Computed values

α-quartz SiO2 (P3221), (0001)-oriented surface, 9.1 Å film
functional: r²SCAN
surface formation energy: 2.6 J m-2
experiment: SiO2 (quartz, P3121): mean surface energy = 0.78 J/m² (powder)